Computed values

Calculations on the BaAg2(011)/ZrTe3(001) interface with r²SCAN+rVV10 yield a work of separation per unit area of 1.19 J/m2, a closest atomic contact across the interface of 3.18 Å and a ΔΦ (BaAg2 relative to ZrTe3) of -2.66 eV.
Calculations on the CuSbS2(001)/Cu2CdSiS4(010) interface with r²SCAN+rVV10 with HSE06 band edges yield a valence-band offset (CuSbS2 minus Cu2CdSiS4) of 0.226 eV and a conduction-band offset (CuSbS2 minus Cu2CdSiS4) of -0.492 eV.
With r²SCAN+rVV10, we obtain for the ZnF2(101)/Mg3Sb2(10-11) interface a work of separation per unit area of 0.966 J/m2, a closest atomic contact across the interface of 1.96 Å and an interface dipole of 1.20 eV.
Calculations on the Rh(100)/LaN(100) interface with r²SCAN+rVV10 (remark: this method failed a lab check: work of separation) yield a work of separation per unit area of 2.47 J/m2.
With r2SCAN meta-GGA, we obtain for a Mg3Ti electrode on a-SiO2 (remark: a learned potential made the glass) a metal gate effective work function of 3.40 eV and a Φm of the separated electrode of 3.36 eV.
Calculations on I-4 ZnAl2Te4(100) on F-43m ZnTe(100) with r²SCAN+rVV10 with HSE06 band edges yield a valence-band offset (ZnAl2Te4 minus ZnTe) of -0.269 eV and a conduction-band offset (ZnAl2Te4 minus ZnTe) of -0.107 eV.
Calculations on the Pt(111)/BaTiF6(11-20) interface with r²SCAN+rVV10 yield a closest atomic contact across the interface of 2.56 Å and an interface dipole of 0.374 eV.
With r²SCAN+rVV10, we obtain for the Ag(110)/RbLuSe2(0001) interface, coincidence cell 2 a closest atomic contact across the interface of 3.47 Å and an interface dipole of 2.64 eV.
Calculations on the Si2N2O(100)/InGaZnO4(11-20) interface, coincidence cell 2 with r²SCAN+rVV10 with HSE06 band edges yield a valence-band offset (Si2N2O minus InGaZnO4) of 0.852 eV and a conduction-band offset (Si2N2O minus InGaZnO4) of 4.52 eV.
With r²SCAN+rVV10 with HSE06 band edges, we obtain for BaMoO3(100) on an AlSb(100) substrate (remark: this method failed a lab check: a barrier's change between two metals on one substrate) an electron Schottky barrier of 1.06 eV and a hole Schottky barrier of 0.495 eV.
Calculations on Hf2ZnN(20-21) surface (P63/mmc) with DFT (PBEsol) yield a specific surface energy of 1.91 J/m2.
With r²SCAN+rVV10 with HSE06 band edges, we obtain for Fm-3m Pd(100) on I4/mmm Bi2O2Se(112), fit 2 (remark: this method failed a lab check: a barrier's change between two metals on one substrate) an electron Schottky barrier of -0.172 eV and a hole Schottky barrier of 1.12 eV.
Calculations on a vertical MoSeS/MoTeS heterostructure of monolayers with HSE06 with r²SCAN's spin-orbit shift yield a calculated band gap of MoTeS of 1.49 eV and a calculated band gap of MoSeS of 1.94 eV.
Calculations on amorphous Al0.5La0.5O1.29N0.14 on 4H-SiC with r²SCAN with hybrid band edges (remark: a learned potential made the glass) yield a valence-band offset ΔEv (barrier for holes from 4H-SiC into Al0.5La0.5O1.29N0.14) of 1.39 eV.
Calculations on P4mm BaTiO3(110) on P42/mnm SnO2(110), fit 2 with r²SCAN+rVV10 yield a work of separation per unit area of 1.62 J/m2, a closest atomic contact across the interface of 2.03 Å and an interface dipole of -1.60 eV.
With r²SCAN+rVV10 with HSE06 band edges, we obtain for the Cs2PtC2(10-10)/ZnTe(100) interface a valence-band offset (Cs2PtC2 minus ZnTe) of 1.93 eV and a conduction-band offset (Cs2PtC2 minus ZnTe) of 1.41 eV.
With r²SCAN+rVV10, we obtain for the WB2(0001)/InGaN2(100) [wurtzite (11-20)] interface a closest atomic contact across the interface of 1.99 Å and an interface dipole of 1.14 eV.
Calculations on Pd3Pt on amorphous SiO2 with r2SCAN meta-GGA (remark: a learned potential made the glass) yield a metal gate effective work function of 4.79 eV, a Φm of the separated electrode of 4.95 eV and a work per unit area to separate the interface without relaxation of 0.402 J/m2.
With r²SCAN+rVV10 with HSE06 band edges, we obtain for the RbTbS2(10-11)/Mg2Si(111) interface, coincidence cell 3 (remark: 4f levels left out) a valence-band offset (RbTbS2 minus Mg2Si) of -2.69 eV and a conduction-band offset (RbTbS2 minus Mg2Si) of -0.104 eV.
With r2SCAN meta-GGA, we obtain for ZrCuSiAs(111) surface (P4/nmm) a work function Φ of 4.33 eV.
Calculations on NaNi4Zn8 (I4/mmm) with r2SCAN meta-GGA yield a bulk elastic modulus of 106 GPa.
Calculations on the SrSe(100)/SiC(110) (F-43m) interface, coincidence cell 2 with r²SCAN+rVV10 yield a work of separation per unit area of 1.33 J/m2, a closest atomic contact across the interface of 2.57 Å and an interface dipole of -2.17 eV.
Calculations on a vertical HfSSe/SnS heterostructure of monolayers with HSE06 with r²SCAN's spin-orbit shift yield a calculated band gap of SnS of 2.13 eV and a calculated band gap of HfSSe of 1.41 eV.
Calculations on Al2O3(0001) (corundum type) covered by TiAl(101) with r²SCAN+rVV10 yield a separation between the metal and substrate slabs of 2.12 Å.